| compound | system | method | remark | result |
|---|---|---|---|---|
| α-cristobalite SiO2(101) with 4.9 single silanols per nm² | reaction Ge-O-H* + SiH3(NiPr2) → Ge-O-SiH3* + HNiPr2 (next cycle's ligand exchange; following O-H* + GeCl4 → O-GeCl3* + HCl and then O-GeCl3* + H2O → O-GeCl2(OH)* + HCl and then O-GeCl2(OH)* + H2O → O-GeCl(OH)2* + HCl and then O-GeCl(OH)2* + H2O → O-Ge(OH)3* + HCl; the grafted Ge is bonded to one O of the surface), 1.63 nm² cell | r2SCAN+rVV10 | - | calculated HOMO–LUMO gap of the thin slab before reaction (including surface states) 6.47 eV; calculated thin-slab band gap with surface states for the product surface after any gaseous product has desorbed 6.02 eV |
| H-Si(111) surface with each top Si atom singly terminated | etch step (*Si)Ge(OH)3 + H(g) → *Si• + GeH(OH)3(g) (H• breaking the last Ge-Si back bond, from the Ge side), lateral cell size: 1.15 nm² | HSE06-D3(BJ)//r2SCAN+rVV10 | its k-points omit Γ, so the gap may be too wide | calculated HOMO–LUMO gap of the thin slab before the step, including surface states 1.85 eV; slab HOMO energy vs. vacuum before the reaction step -5.44 eV; lowest unoccupied level of the slab relative to the vacuum level before reaction -3.59 eV; calculated E_LUMO − E_HOMO of the reacted thin slab (surface states counted, any gas product removed) 1.50 eV; highest occupied orbital energy ε_HOMO of the slab relative to E_vac (post-step, any volatile product removed) -5.30 eV; E_LUMO of the reacted slab (E_vac = 0, any gas product removed) -3.80 eV |